Computed values

crystal  space group  case  functional  remark  result
LuScTa2O8  #8  -  GGA-PBE  -  orientationally averaged effective hole mass (harmonic average) 8.711 mₑ
Ca2AlVO6  #225  at 6 GPa  GGA-PBEsol  -  orientationally averaged effective hole mass (harmonic average) 1.024 mₑ
Na2TaNbO6  #146  -  GGA-PBE  doubtful  orientationally averaged effective hole mass (harmonic average) 3.394 mₑ
KLiSnN2  P-4m2  +0.5% biaxial strain in the (100) plane  r2SCAN meta-GGA  -  orientationally averaged effective hole mass (harmonic average) 1.774 mₑ; energy relative to the unstrained structure 0.181 meV per atom; average of the two in-plane principal stresses (tension taken as positive) 0.636 GPa
BaAg2O2  #141  +0.5% biaxial strain in the (110) plane  PW91  doubtful: the differences between the cells may be largely numerical noise or rounding  orientationally averaged effective hole mass (harmonic average) 0.688 mₑ
Y2TaNbO8  #30  -  GGA-PBEsol  -  orientationally averaged effective hole mass (harmonic average) 2.919 mₑ
Mg2CdZn3O6  #156  -2.4% biaxial strain in the (11-20) plane  GGA-PBEsol  -  orientationally averaged effective hole mass (harmonic average) 1.120 mₑ; energy relative to the unstrained structure 11.31 meV per atom; average of the two in-plane principal stresses (tension taken as positive) -7.604 GPa
Ba2TiSnO6  #123  -1.6% biaxial strain in the (100) plane  r2SCAN meta-GGA  doubtful  orientationally averaged effective hole mass (harmonic average) 1.196 mₑ
Mg2CdZn2O5  #160  +3% uniaxial strain along [0001], other dimensions held  r2SCAN meta-GGA  -  orientationally averaged effective hole mass (harmonic average) 0.897 mₑ; energy relative to the unstrained structure 8.119 meV per atom; σ_uniaxial (tensile > 0) 6.978 GPa
Li2HfWO6  #146  -  GGA-PBE  -  orientationally averaged effective hole mass (harmonic average) 2.352 mₑ
Pb2CdAs2  #36  -  TPSS  -  orientationally averaged effective hole mass (harmonic average) 0.266 mₑ
Cs3ClBr2  #187  -  r2SCAN meta-GGA  doubtful  orientationally averaged effective hole mass (harmonic average) 2.909 mₑ